Calculated properties

Q: What does r2SCAN+rVV10 give for (001)-oriented polar orthorhombic Hf0.5Zr0.5O2 (space group Pca2_1) between short-circuited (110)-oriented tungsten electrodes (8 cation planes thick, ordered alloy, bcc W strained to fit the film, single domain, polarization counted from cubic fluorite, with Si in place of all the outermost cations at its top interface, polarized toward the top interface, at the interface that the polarization points away from) (remark: not checked against measurements)?
A: The surface density of contacts between the film's O and the electrode's W is 18.9 per nm², the shortest distance from a film oxygen atom to an electrode tungsten atom is 2.07 angstrom, the mean interfacial bond length between film O and electrode W is 2.18 angstrom, the surface density of contacts between the film's Hf and the electrode's W is 15.1 per nm², the shortest distance from a film hafnium atom to an electrode tungsten atom is 2.93 angstrom and the mean interfacial bond length between film Hf and electrode W is 3.51 angstrom.